MgLaSn in P6<sub>3</sub>/mmc by GGA-PBEsol → formation energy -0.63 eV/atom
NiSnSb in Pmn2<sub>1</sub> by MS-PBEl (remark: doubtful: it includes the strain energy of another functional's geometry) → formation energy -0.22 eV/atom
WPtRh in P4/nmm by GGA-PBEsol → formation energy -0.10 eV/atom
Ca<sub>4</sub>N<sub>2</sub>HCl in R-3m by optB88-vdW → formation energy -1.46 eV/atom
ZrVAs2 in P63mc by optB88-vdW (remark: not the ground state; doubtful: it includes the strain energy of another functional's geometry) → formation energy -0.73 eV/atom
CaHfN<sub>2</sub> in I-42d by GGA-PBEsol → formation energy -1.47 eV/atom
Cs<sub>2</sub>Ag<sub>2</sub>HfSe<sub>4</sub> in C222 by GGA-PBEsol → formation energy -0.99 eV/atom
CdGa2Se3Te in P1 by WC (remark: doubtful: it includes the strain energy of another functional's geometry) → formation energy -0.50 eV/atom
ZrTeSeCl2 in Cm by rVV10 → formation energy -1.33 eV/atom
Mg4SnSiO8 in F-43m by r²SCAN → formation energy -2.77 eV/atom
CuAuCdSiTe<sub>4</sub> in I-4 by optB88-vdW → formation energy -0.02 eV/atom
Cs<sub>2</sub>ZnCl<sub>3</sub>F<sub>2</sub> in Amm2 by SevenNet-l3i5 (machine-learned potential) → formation energy -1.80 eV/atom
MgZn<sub>2</sub>P<sub>2</sub> in P-3m1 by PBEsol+D3(BJ) → formation energy -0.38 eV/atom
WMo<sub>2</sub>Ni in I4/mmm by OFR2 → formation energy 0.22 eV/atom
SrTi<sub>2</sub>N<sub>3</sub> in Immm by r²SCAN+SOC → formation energy -1.68 eV/atom
InGaSe2 in R3m by AM05 → formation energy -0.42 eV/atom
SrGa<sub>4</sub> in I4/mmm by GGA-PBEsol → formation energy -0.45 eV/atom
RbKLaYO<sub>4</sub> in P2/m by GGA-PBEsol → formation energy -2.76 eV/atom
SrAg<sub>2</sub>Zn<sub>2</sub> in I4/mmm by WC → formation energy -0.19 eV/atom
MgZr<sub>4</sub>InC<sub>2</sub> in P-6m2 by LDA → formation energy -0.64 eV/atom
Ta<sub>3</sub>V<sub>2</sub>CN<sub>4</sub> in P3m1 by HSE (remark: doubtful: it includes the strain energy of another functional's geometry) → formation energy -1.03 eV/atom
Ag<sub>2</sub>CuAsS<sub>4</sub> in I-4 by LDA (remark: doubtful: it includes the strain energy of another functional's geometry) → formation energy -0.17 eV/atom
AlInGa4P4Sb2 in P1 by PET-OMAD-S (machine-learned potential) → formation energy -0.27 eV/atom
ZrZnGa<sub>2</sub> in P4/mmm by GGA-PBEsol → formation energy -0.54 eV/atom
TiNbRu<sub>2</sub> in Cmcm by OFR2 (remark: doubtful: it includes the strain energy of another functional's geometry) → formation energy -0.48 eV/atom
V<sub>4</sub>LiCuC<sub>2</sub> in P-6m2 by SCAN (remark: doubtful: it includes the strain energy of another functional's geometry) → formation energy -0.21 eV/atom
La6Cd3In in Pmm2 by vdW-DF-cx → formation energy -0.23 eV/atom
CaYNi2As2 in P-3m1 by PET-OMat-S (machine-learned potential) → formation energy -0.95 eV/atom
Ti<sub>3</sub>WO<sub>8</sub> in Immm by GGA-PBEsol (remark: doubtful) → formation energy -2.81 eV/atom
Sn2NiF6 in P-3 by r²SCAN+rVV10 → formation energy -2.31 eV/atom
Pb4Ge3Sn in R3m by LDA → formation energy 0.24 eV/atom
CdAlAsSe in R3m by r²SCAN → formation energy -0.68 eV/atom